monoclinic C10H6Br2Cl2CuF2N2 (space group P21/c) by HSE06 => calculated lowest direct bandgap 3.51 eV
monoclinic potassium cerium europium oxide (K3Ce2EuO6) (space group C2/m) by r²SCAN+U => calculated band gap Eg of the nonmetallic spin channel 4.57 eV
monoclinic C11H10AgN3O3 (space group P2/c) by r²SCAN+rVV10 => 4d-projected electron count per Ag site in the occupied bands 9.8, centroid of the occupied Ag 4d PDOS (E_VBM = 0) -1.95 eV, 2p-projected electron count per C site in the occupied bands 2.8, centroid of the occupied C 2p PDOS (E_VBM = 0) -5.35 eV, 2p-projected electron count per O site in the occupied bands 4.5, centroid of the occupied O 2p PDOS (E_VBM = 0) -3.47 eV
rhombohedral iron iridium germanide (Fe6IrGe) (space group R-3m) by r2SCAN => distance between nearest iron atoms 2.50 angstrom, NN Fe–Ge separation 2.53 angstrom, NN Fe–Ir separation 2.53 angstrom
trigonal caesium bismuth bromide (space group P-3m1) by r²SCAN shifted to the HSE06 gap with spin–orbit coupling => calculated absorption onset energy minus bandgap 0.16 eV, photon energy hν at the 10 per micron onset of direct absorption 2.62 eV, direct-transition absorption coefficient α(589 nm) 0.00 per μm, maximum theoretical PV efficiency for a 0.5-micrometer-thick absorber (direct absorption only) 12.8 %
monoclinic calcium manganese bromide (CaMnBr4) (space group C2/m) by r²SCAN+U+rVV10 => energy above the hull (EAH) 15 meV atom⁻¹, crystallographic density Dx 3.89 g/cm3
rhombohedral AgCuS2O8 (space group R-3) by HSE06 => calculated lowest direct bandgap 1.39 eV
monoclinic VSbS4 (space group C2/m) by r²SCAN+rVV10 => bulk elastic modulus 39 GPa
monoclinic titanium cobalt silicide (Ti3Co2Si4) (space group C2/m) by r2SCAN => average atomic basin volume of titanium from Bader analysis 10.1 Å3, average atomic basin volume of cobalt from Bader analysis 13.5 Å3, average atomic basin volume of silicon from Bader analysis 16.1 Å3
Y6GeSi2Te3 (space group C2/m) by r²SCAN+rVV10 => imaginary part of the interband dielectric function at 0.5 eV 9.4, imaginary part of the interband dielectric function at 0.75 eV 11, imaginary part of the interband dielectric function at 1 eV 13, imaginary part of the interband dielectric function at 1.25 eV 14, imaginary part of the interband dielectric function at 1.5 eV 14, imaginary part of the interband dielectric function at 2 eV 11
LaSe2 (space group Pma2) by r²SCAN+rVV10 => electron effective mass me* along the a direction 0.35 mₑ, b-axis electron effective mass 0.37 mₑ, electron m* (∥ c) 0.62 mₑ
CaLaMg2Co (space group P4/mmm) by r2SCAN => 5d-projected electron count per La site in the occupied bands 3.2, centroid of the occupied La 5d PDOS (EF = 0) -1.57 eV, 4f-projected electron count per La site in the occupied bands 0.2, centroid of the occupied La 4f PDOS (EF = 0) -1.04 eV, 3d-projected electron count per Co site in the occupied bands 8.1, centroid of the occupied Co 3d PDOS (EF = 0) -1.76 eV
Zn4P6ON12 (space group I-43m) by r2SCAN => 3d-projected electron count per Zn site in the occupied bands 10, centroid of the occupied Zn 3d PDOS (E_VBM = 0) -5.11 eV, 3p-projected electron count per P site in the occupied bands 1.4, centroid of the occupied P 3p PDOS (E_VBM = 0) -6.69 eV, 2p-projected electron count per O site in the occupied bands 5.3, centroid of the occupied O 2p PDOS (E_VBM = 0) -3.12 eV
C4H10N14O3 (space group P-1) by r²SCAN+rVV10 shifted to the HSE06 gap => refractive index n (λ → ∞) 1.79, optical permittivity ε_opt 3.20, index of refraction n for 589 nm light 1.83, birefringence in the long-wavelength limit 0.349, birefringence value (Δn) at λ = 589 nm 0.389, Abbe no. 22
monoclinic C6H4S4 (space group P21/c) by r²SCAN with spin–orbit coupling => magnitude of the valence-band spin splitting 0.00 meV, spin-splitting parameter α of the valence band 0.00 eV Å, conduction-band spin splitting 0.00 meV, conduction-band spin-splitting coefficient α 0.00 eV Å
tetragonal Zn2PdRhMg2Li2 (space group P-4m2) by r2SCAN => absorption cross section per unit volume of a small sphere in water from 400 to 700 nm 27 μm²/μm³, absorption cross section per unit volume of a small sphere in water from 700 to 1350 nm 3.1 μm²/μm³